r2SCAN run on BeSe (P42/mnm), at 300 K finished: cubic-to-harmonic force ratio in percent at classical thermal displacements = 18, percentage of the inverse lifetime of heat-carrying phonons due to four-phonon collisions = 6, coherence contribution to lattice thermal conductivity in percent = 0.00
r²SCAN+U run on BiFeIn2O6 (R3), at 600 K finished: cubic-to-harmonic force ratio in percent at classical thermal displacements = 23, percentage of the inverse lifetime of heat-carrying phonons due to four-phonon collisions = 12, coherence contribution to lattice thermal conductivity in percent = 30
r2SCAN run on Ca2HfZrO6 (P2_1/c), at 600 K finished: cubic-to-harmonic force ratio in percent at classical thermal displacements = 21, percentage of the inverse lifetime of heat-carrying phonons due to four-phonon collisions = 18, coherence contribution to lattice thermal conductivity in percent = 32
r2SCAN run on Tb2SiO4Se (Pbcm), at 600 K finished: cubic-to-harmonic force ratio in percent at classical thermal displacements = 20, percentage of the inverse lifetime of heat-carrying phonons due to four-phonon collisions = 9, coherence contribution to lattice thermal conductivity in percent = 23
r2SCAN run on Ba2Bi2Si4O13 (C2/c), at 300 K finished: cubic-to-harmonic force ratio in percent at classical thermal displacements = 14, percentage of the inverse lifetime of heat-carrying phonons due to four-phonon collisions = 13, coherence contribution to lattice thermal conductivity in percent = 26
r2SCAN run on Ho2HfS5 (Pnma), at 600 K finished: cubic-to-harmonic force ratio in percent at classical thermal displacements = 22, percentage of the inverse lifetime of heat-carrying phonons due to four-phonon collisions = 7, coherence contribution to lattice thermal conductivity in percent = 20
r2SCAN run on Ga4TiO8 (C2/m), at 300 K finished: cubic-to-harmonic force ratio in percent at classical thermal displacements = 15, percentage of the inverse lifetime of heat-carrying phonons due to four-phonon collisions = 12, coherence contribution to lattice thermal conductivity in percent = 5
r2SCAN run on brannerite-type MgV2O6 (C2/m), at 600 K finished: cubic-to-harmonic force ratio in percent at classical thermal displacements = 20, percentage of the inverse lifetime of heat-carrying phonons due to four-phonon collisions = 16, coherence contribution to lattice thermal conductivity in percent = 25
r2SCAN run on half-Heusler NbCoSn, at 600 K finished: cubic-to-harmonic force ratio in percent at classical thermal displacements = 17, percentage of the inverse lifetime of heat-carrying phonons due to four-phonon collisions = 6, coherence contribution to lattice thermal conductivity in percent = 1
r2SCAN run on NiCN2 (P63/mmc), at 300 K finished: cubic-to-harmonic force ratio in percent at classical thermal displacements = 15, percentage of the inverse lifetime of heat-carrying phonons due to four-phonon collisions = 11, coherence contribution to lattice thermal conductivity in percent = 2
r2SCAN run on ZnBe3Te4 (P-43m), at 300 K finished: cubic-to-harmonic force ratio in percent at classical thermal displacements = 17, percentage of the inverse lifetime of heat-carrying phonons due to four-phonon collisions = 8, coherence contribution to lattice thermal conductivity in percent = 1
r2SCAN run on Ho2Te4O11 (C2/c), at 300 K finished: cubic-to-harmonic force ratio in percent at classical thermal displacements = 15, percentage of the inverse lifetime of heat-carrying phonons due to four-phonon collisions = 9, coherence contribution to lattice thermal conductivity in percent = 17
r²SCAN+U run on TaVO4 (P2_1/c), at 600 K finished: cubic-to-harmonic force ratio in percent at classical thermal displacements = 22, percentage of the inverse lifetime of heat-carrying phonons due to four-phonon collisions = 15, coherence contribution to lattice thermal conductivity in percent = 13
r²SCAN+rVV10 run on BiMnSe3 (P21/m), at 300 K finished: cubic-to-harmonic force ratio in percent at classical thermal displacements = 23, percentage of the inverse lifetime of heat-carrying phonons due to four-phonon collisions = 14, coherence contribution to lattice thermal conductivity in percent = 29
r2SCAN run on CuO (P42/mmc), at 300 K finished: cubic-to-harmonic force ratio in percent at classical thermal displacements = 18, percentage of the inverse lifetime of heat-carrying phonons due to four-phonon collisions = 11, coherence contribution to lattice thermal conductivity in percent = 1
r2SCAN run on Ho2ZnS4 (Pnma), at 600 K finished: cubic-to-harmonic force ratio in percent at classical thermal displacements = 28, percentage of the inverse lifetime of heat-carrying phonons due to four-phonon collisions = 15, coherence contribution to lattice thermal conductivity in percent = 11
r2SCAN run on La6MgGe2S14 (P3), at 300 K finished: cubic-to-harmonic force ratio in percent at classical thermal displacements = 17, percentage of the inverse lifetime of heat-carrying phonons due to four-phonon collisions = 3, coherence contribution to lattice thermal conductivity in percent = 10
r²SCAN+rVV10 run on hexagonal GaTe (P63/mmc), at 300 K finished: cubic-to-harmonic force ratio in percent at classical thermal displacements = 18, percentage of the inverse lifetime of heat-carrying phonons due to four-phonon collisions = 14, coherence contribution to lattice thermal conductivity in percent = 0.00
r2SCAN run on Sr3MgPdO6 (R-3c), at 300 K finished: cubic-to-harmonic force ratio in percent at classical thermal displacements = 14, percentage of the inverse lifetime of heat-carrying phonons due to four-phonon collisions = 5, coherence contribution to lattice thermal conductivity in percent = 9
r2SCAN run on delafossite silver indium oxide (R-3m), at 300 K finished: cubic-to-harmonic force ratio in percent at classical thermal displacements = 20, percentage of the inverse lifetime of heat-carrying phonons due to four-phonon collisions = 18, coherence contribution to lattice thermal conductivity in percent = 1
r²SCAN+U run on β-LFP, at 300 K finished: cubic-to-harmonic force ratio in percent at classical thermal displacements = 15, percentage of the inverse lifetime of heat-carrying phonons due to four-phonon collisions = 8, coherence contribution to lattice thermal conductivity in percent = 6
r²SCAN+rVV10 run on CuCdAlTe3 (Cm), at 300 K finished: cubic-to-harmonic force ratio in percent at classical thermal displacements = 21, percentage of the inverse lifetime of heat-carrying phonons due to four-phonon collisions = 18, coherence contribution to lattice thermal conductivity in percent = 1
r2SCAN run on InTaO4 (C2/m), at 600 K finished: cubic-to-harmonic force ratio in percent at classical thermal displacements = 20, percentage of the inverse lifetime of heat-carrying phonons due to four-phonon collisions = 13, coherence contribution to lattice thermal conductivity in percent = 15
r2SCAN run on L21 Fe2NbAl, at 600 K finished: cubic-to-harmonic force ratio in percent at classical thermal displacements = 13, percentage of the inverse lifetime of heat-carrying phonons due to four-phonon collisions = 10, coherence contribution to lattice thermal conductivity in percent = 0.00
r2SCAN run on lanthanum stannate pyrochlore, at 300 K finished: cubic-to-harmonic force ratio in percent at classical thermal displacements = 14, percentage of the inverse lifetime of heat-carrying phonons due to four-phonon collisions = 5, coherence contribution to lattice thermal conductivity in percent = 6
r2SCAN run on La3AlO6 (Cmc2_1), at 600 K finished: cubic-to-harmonic force ratio in percent at classical thermal displacements = 22, percentage of the inverse lifetime of heat-carrying phonons due to four-phonon collisions = 14, coherence contribution to lattice thermal conductivity in percent = 31
r2SCAN run on Li2SrSiO4 (P3121), at 600 K finished: cubic-to-harmonic force ratio in percent at classical thermal displacements = 23, percentage of the inverse lifetime of heat-carrying phonons due to four-phonon collisions = 9, coherence contribution to lattice thermal conductivity in percent = 30
r2SCAN run on calcium scandate (CaSc2O4) (Pnma), at 600 K finished: cubic-to-harmonic force ratio in percent at classical thermal displacements = 19, percentage of the inverse lifetime of heat-carrying phonons due to four-phonon collisions = 15, coherence contribution to lattice thermal conductivity in percent = 26
r2SCAN run on AgInCr4Se8 (F-43m), at 600 K finished: cubic-to-harmonic force ratio in percent at classical thermal displacements = 25, percentage of the inverse lifetime of heat-carrying phonons due to four-phonon collisions = 13, coherence contribution to lattice thermal conductivity in percent = 8
r2SCAN run on MgZn4O5 (P3m1), at 300 K finished: cubic-to-harmonic force ratio in percent at classical thermal displacements = 21, percentage of the inverse lifetime of heat-carrying phonons due to four-phonon collisions = 9
r²SCAN+rVV10 run on CsGaS2-mC16 (C2/c), at 300 K finished: cubic-to-harmonic force ratio in percent at classical thermal displacements = 21, percentage of the inverse lifetime of heat-carrying phonons due to four-phonon collisions = 17, coherence contribution to lattice thermal conductivity in percent = 5
r2SCAN run on K2Ca3Si3O10 (C2/c), at 300 K finished: cubic-to-harmonic force ratio in percent at classical thermal displacements = 15, percentage of the inverse lifetime of heat-carrying phonons due to four-phonon collisions = 19, coherence contribution to lattice thermal conductivity in percent = 43